Task: estimate the r2SCAN meta-GGA result for LaRhPdGa₂ in P4/nmm.
Answer: shear modulus μ 34.6 GPa, Young's modulus (Y) 94.5 GPa, Poisson's ratio 0.36, theoretical density 8.45 g/cc, K 116 GPa and universal anisotropy index A^U 0.02